Simulation summary

We ran HSE06-D3(BJ)//r²SCAN+rVV10 on the etch step (*Ge)2(*GeH)GeH + H2O(g) + H2O(g) → (*Ge)(*GeH)GeH(OH) + *GeH + H2O(g) (H2O breaking the Ge-Ge back bond, with a second H2O as the proton's relay) on (100) germanium with a 2×1 dimer reconstruction and every dimer atom singly H-terminated (lateral cell size: 1.28 nm²) (remark: not checked against measurements) and found that its simultaneous adsorption energy of both reactant molecules (below zero when bound) is -0.60 eV, its ΣE(isolated products) − ΣE(isolated reactants) is 0.84 eV, its energy of reaction from infinitely separated reactants to surface-bound products prior to desorption is 0.46 eV and its E<sub>des</sub> of the gaseous product is 0.37 eV.

When a 5-atom tungsten cluster supported on monolayer PtSe<sub>2</sub> in the 1T phase (lowest total energy among the structures sampled, no cluster-surface reaction) is calculated with r²SCAN+rVV10 (remark: this method missed its lab check; includes a reaction with the surface; rests on an intact structure that is metastable against reacting with the surface), the per-atom dissociation energy of the supported cluster into isolated adatoms is -1.60 eV and the reaction energy for cluster(N) → cluster(N−1) + isolated adatom, all adsorbed is -0.49 eV.

We ran r²SCAN+rVV10 on the reaction [C5H7O2]* + Hf(MeCp)2Me(OMe) → Me* + [C5H7O2]Hf(MeCp)2(OMe)* (Hf(MeCp)2Me(OMe) = methoxo(methyl)bis(methylcyclopentadienyl)hafnium) at a full inhibitor layer of acetylacetone (enol) (bound by Hacac + OH* → C5H7O2* + H2O; 3.3 per nm²) on a-HfO<sub>2</sub> with a surface OH coverage of 6.7 per nm² (1.19 nm² periodic slab model) (remark: an unconfirmed saddle; one patch of a glass that a learned potential made) and found that its transition-state Bader charge of the reacting O atom is -1.28 e and its transition-state Bader charge of the reacting C atom is -0.56 e.

We ran DFT (PBEsol) on a substitutional boron impurity at the nitrogen site in rock salt zirconium mononitride (remark: not checked against measurements) and found that its change in defect formation energy at -1.5% volumetric strain under hydrostatic deformation is 116 meV, its change in defect formation energy at +1.5% volumetric strain under hydrostatic deformation is -114 meV, its ΔE<sub>f</sub> at -2% biaxial strain in the (001) plane is 255 meV, its ΔE<sub>f</sub> at +2% biaxial strain in the (001) plane is -245 meV, its strain-induced shift in formation energy, uniaxial stress along [100], ε = -1% is 51 meV and its strain-induced shift in formation energy, uniaxial stress along [100], ε = +1% is -52 meV.

When the second transition state in the aqueous cleavage of the Si-H bond of SiH3-H by HF2⁻ (3 further explicit waters, etchant at 1 mol/L, associative path; at this point: Si-H breaks and H transfer) is calculated with B3LYP-D4/C-PCM, the Si–H_LG distance (LG: leaving group) is 1.779 angstrom and the magnitude of the unstable-mode frequency is 542 cm^-1.

We ran ωB97M-V//ωB97X-D3(BJ) on gaseous RhI2 (name: rhodium diiodide) (remark: a ground state's spin is unsure) and found that its Rh 4d component of the MO emptied upon vertical ionization is 85 %, its I 5p component of the MO emptied upon vertical ionization is 15 % and its rms radius of the orbital vacated by ionization without geometry relaxation is 1.4 angstrom.

When RhH(PF<sub>3</sub>)<sub>2</sub>* → Rh(PF<sub>3</sub>)<sub>2</sub>* + H* on Rh(111) is calculated with optB88-vdW//rev-vdW-DF2 (remark: the same calculation in rev-vdW-DF2 missed its lab check; a bond is so stretched that an adsorbate may be little more than its pieces; a ligand is bound by another atom than usual), the E<sub>TS</sub> − E<sub>IS</sub>, with the adsorbed reactant as initial state is 0.15 eV.

When bond scission in adsorbed CCCC to give 2 C2* on the Al/Ni-terminated surface of NiAl(110) is calculated with harmonic transition-state theory on optB88-vdW//rev-vdW-DF2 (remark: the same calculation in rev-vdW-DF2 missed its lab check on barriers), the log10(k<sub>1</sub>/s⁻¹), forward step, T = 200 °C is 6.2, the log10(k<sub>1</sub>/s⁻¹), forward step, T = 300 °C is 7.2, the log10(k<sub>1</sub>/s⁻¹), forward step, T = 400 °C is 8.0 and the log10 of the reverse reaction rate per site in s⁻¹ at unit coverages and 300 °C is 1.2.

When a C atom (in CH3O3S; bonded to 3 H and S) of the adsorbed product of the step OH* + MeSO3H → O3SMe* + H2O on hydroxyl-terminated bixbyite In<sub>2</sub>O<sub>3</sub>(111) with 3.4 bridging OH groups per square nanometer (adsorption density 0.56 nm⁻²) is calculated with r²SCAN ΔSCF on r²SCAN+rVV10 geometries (remark: not checked against measurements; the product may have lower forms), the ΔE<sub>B</sub>(C 1s) relative to gas-phase MeSO3H (C bound to 3 H and S) is -1.28 eV, the initial-state part of the C 1s shift (relative to C bonded to 3 H and S in gaseous MeSO3H) is -0.20 eV and the final-state (screening) part of the C 1s shift (relative to C bonded to 3 H and S in gaseous MeSO3H) is -1.08 eV.

When a surface Si atom (bonded to 3 N, and to O of the adsorbate; 2.3 Å below the adsorbate-free surface's top heavy atom) beside reacted O2 (split into O (on N) and O (on Si)) on Si<sub>3</sub>N<sub>4</sub> (amorphous, 4.3 NH<sub>2</sub> + 4.3 NH per nm²) (adsorption density 0.86 nm⁻²) is calculated with r²SCAN on r²SCAN+rVV10 geometries (remark: one small patch, and a learned potential made the glass; the surface is metastable, as it has a lower form; other products may be lower), the Si Bader charge (ground state) is 3.09 e and the Bader charge of Si with the core hole (hole charge included) is 3.10 e.

We ran harmonic transition-state theory on r²SCAN+rVV10//rev-vdW-DF2 on SiBr<sub>3</sub>* dissociation into SiBr<sub>2</sub>* and Br* on the Si-terminated C49-TiSi<sub>2</sub>(021) surface (a < c < b) (remark: the same calculation in rev-vdW-DF2 missed its lab check on barriers; the saddle is mainly another motion than the bond's breaking) and found that its log10(k<sub>1</sub>/s⁻¹), forward step, T = 200 °C is 7.5, its log10(k<sub>1</sub>/s⁻¹), forward step, T = 300 °C is 8.4, its log10(k<sub>1</sub>/s⁻¹), forward step, T = 400 °C is 8.9 and its log10 of the reverse reaction rate per site in s⁻¹ at unit coverages and 300 °C is 1.2.

When a substitutional cobalt impurity at the aluminum site in ordered Sc<sub>0.125</sub>Al<sub>0.875</sub>N [Cm, monoclinic] (ordered compound, not a random alloy, Wyckoff site 2a, 4 × N at d<sub>avg</sub> = 1.91 Å) is calculated with hybrid DFT (HSE06) (remark: this method missed its lab check on levels), the zero-phonon energy for electron capture at a centre of charge 0 is 3.30 eV, the reorganisation energy λ for electron capture by a centre of charge 0 is 0.67 eV, the average phonon energy ⟨ħω⟩ for electron trapping at a defect of charge 0 is 85 meV, the lower bound to the Huang-Rhys S factor for electron capture at a centre in charge state 0 is 7.9, the classical barrier for electron capture by multiphonon emission at a center of charge 0 is 2.58 eV and the E<sub>em</sub> (radiative e⁻ capture, initial charge 0) is 2.63 eV.